According to DFT (r2SCAN), orthorhombic IrZr4C2 [#63] has a shear modulus of 102 GPa, an E of 257 GPa, a Poisson's ratio of 0.27, a density ρ of 8.45 g/cc, a bulk modulus −V(∂P/∂V) of 183 GPa and a universal anisotropy index A^U of 0.10. At the r²SCAN+U level, rhombohedral BiCr3B4O12 [#155] shows a Curie temperature of 18 K, a magnetic ordering temperature in the mean-field approximation of 23 K, a Weiss constant θ of 23 K, an energy span of the magnon dispersion of 7.4 meV, a spin-wave stiffness constant D of 15 meV Å² and an exchange stiffness parameter of 0.27 pJ/m.